Simulation summary

Formula, Space group, Case, Method, Result, experiment
L12 Fe3Ga, Pm-3m, -2% biaxial strain in the (001) plane, PBEsol, density of states within about 0.2 eV of the Fermi energy 0.571 states/eV per atom; avg. Fermi velocity v_F 2.681 10⁵ m/s; spin polarization near E_F -5.08 %; largest on-site spin moment 2.338 μ_B; strain energy E_s 4.472 meV atom⁻¹; average in-plane stress (tensile positive) -3.501 GPa, "unstrained Fe3Ga (Fm-3m): ordered moment = 2.18 μB (for Fe, 298 K, site D)"
SnGe, #8, -, optB88-vdW, density of states within about 0.2 eV of the Fermi energy 0.413 states/eV per atom; avg. Fermi velocity v_F 6.049 10⁵ m/s, -